Computed values

At the HSE06-D3(BJ)//r2SCAN+rVV10 level, the etch step (*O)2SiF2 + HF(g) + NH3(g) → (*O)SiF3 + *OH + NH3(g) (HF breaking the Si-O back bond, with NH3 as the proton's relay; once the site has reacted with 2 HF) on α-quartz SiO2(0001) (bare, siloxane-bridged surface, no silanols) (1.44 nm² cell) (remark: not checked against measurements; a better way to the gas may need less) shows a desorption energy of the gaseous product of 0.80 eV.